DFT results

Within HSE06 on r2SCAN geometries, a Zn atom (bonded to 4 O; 3.98 Å from the defect) at an O vacancy (charge 0; the missing O was bonded to 2 Ga and 1 Zn; nearest metals Ga at 1.6 Å, Ga at 1.8 Å, Zn at 2.5 Å, Zn at 3.0 Å and Zn at 3.4 Å) in amorphous Ga-Zn oxide (Ga:Zn = 1:5) (remark: such values missed their lab check; a learned potential made the glass; the sign means little, as η is near 1) is found to have a ⁶⁷Zn quadrupole coupling C_Q (eQV_zz/h) of 7.9 MHz.
A Zn atom (bonded to 4 O; 2.88 Å from the defect) at an O vacancy (charge +2; the missing O was bonded to 4 Zn; nearest metals Zn at 1.9 Å, Zn at 2.0 Å, Zn at 2.1 Å, Zn at 2.9 Å and Zn at 3.3 Å) in amorphous indium zinc oxide with an atomic In:Zn ratio of 1:5 was studied in HSE06 on r2SCAN geometries (remark: such values missed their lab check; a learned potential made the glass), where its ⁶⁷Zn quadrupole coupling C_Q (eQV_zz/h) equals 17.1 MHz.
Within LAK on r2SCAN geometries, a Zn atom (bonded to 4 O; 3.71 Å from the defect) at an O vacancy holding one H (charge -1; as H on metal; the missing O was bonded to 1 Ga and 3 Zn; nearest metals Zn at 1.7 Å, Ga at 1.9 Å, Zn at 1.9 Å, Zn at 2.0 Å and Zn at 3.5 Å) in amorphous gallium zinc oxide with an atomic Ga:Zn ratio of 1:2 (remark: such values missed their lab check; a learned potential made the glass; it may ionize in a larger cell; metals trap two of the electrons, and in HSE06 such forms are almost never as stable as charge +1) is found to have a ⁶⁷Zn quadrupole coupling C_Q (eQV_zz/h) of 19.5 MHz.
A Zn atom (bonded to 4 O at 1.94 to 2.05 Å) in amorphous gallium zinc oxide with an atomic Ga:Zn ratio of 1:1 (pristine, quenched model 5) was studied in HSE06 on r2SCAN geometries (remark: such values missed their lab check; a learned potential made the glass), where its ⁶⁷Zn quadrupole coupling C_Q (eQV_zz/h) equals 7.1 MHz.